When cubic InPdPtZr in F-43m is calculated with r2SCAN+SOC, the N(E) within ~0.2 eV of E_F is 0.588 states/eV per atom and the avg. Fermi velocity v_F is 4.504 10⁵ m/s.
When the (110) face of cubic GaIrRuCr in F-43m (10.5 Å film) is calculated with PET-OMat-S (machine-learned potential) (remark: not the ground state), the E_surf is 2.2 J/m².
When a neutral vacancy on the Hf sublattice (V(Hf)) in trigonal TiHfSi in P31m (27-atom cell, from the pure elements) is calculated with r2SCAN meta-GGA, the ΔE_f is 4.6 eV.
We ran HSE06 hybrid DFT on rhombohedral Bi2LiK2Cs3 in R-3m (remark: doubtful) and found that its directionally averaged hole effective mass (harmonic mean) is 1.568 m_0.